{"formula": "BiFeO3", "sg": "#54", "xc": "r2SCAN+U", "crystal density [g cm⁻³]": 7.25, "E_hull (compound itself excluded from the hull) [meV per atom]": 14, "measured": "BiFeO3 (R3c): density = 8.31 g/cm³ (polycrystal, pycnometer)"}
{"formula": "NaSr3SbO6", "sg": "#167", "xc": "r2SCAN", "bulk modulus [GPa]": 99}
{"formula": "CsCu15Sn16", "sg": "#164", "xc": "r2SCAN+rVV10", "volume [Å^3/atom]": 19.9}
{"formula": "Re4TcC3", "sg": "P63/mmc", "xc": "r2SCAN", "calculated bandgap [eV]": 0.00}
{"formula": "KNaBa7Al12O24Te", "sg": "#160", "xc": "r2SCAN", "volume [Å^3/atom]": 19.6}
{"formula": "TaP", "sg": "P63/mmc", "case": "(10-11) surface", "xc": "r2SCAN", "surface formation energy [J/m2]": 2.19}
{"formula": "ordered Hf0.5Zr0.5I4", "sg": "#3", "xc": "the study of doping limits (r2SCAN+rVV10, against HSE06's band edges)", "n-type dopability limit below the conduction-band minimum (CBM) [eV]": -0.63}
{"formula": "LaZr3N4", "sg": "#221", "xc": "r2SCAN", "shear modulus G [GPa]": 130, "E [GPa]": 324}
{"formula": "K2TeO3", "sg": "#147", "xc": "r2SCAN+rVV10", "electron effective mass for density of states calculations [mₑ]": 1.91, "DOS effective mass m_d* for holes [mₑ]": 2.93, "minimum CB to CB+1 separation ΔE_min around the CBM [eV]": 0.76, "smallest principal value of the conduction-band effective mass tensor [mₑ]": 1.09, "electron effective mass in the heaviest direction [mₑ]": 1.71, "energy of the lowest opposite-spin conduction state above the conduction band minimum [eV]": 0.00}
{"formula": "TiSi2O6", "sg": "P43212", "xc": "r2SCAN", "crystal density [g cm⁻³]": 2.18, "E_hull (compound itself excluded from the hull) [meV per atom]": 70, "E_coh per atom [eV atom⁻¹]": 6.50}
{"formula": "Ni2GaGe3", "sg": "Pn-3m", "xc": "r2SCAN", "bulk modulus [GPa]": 123}
{"formula": "Ca8Cr7VO32", "sg": "#23", "xc": "r2SCAN+U", "crystal density [g cm⁻³]": 3.15, "E_hull (compound itself excluded from the hull) [meV per atom]": 28}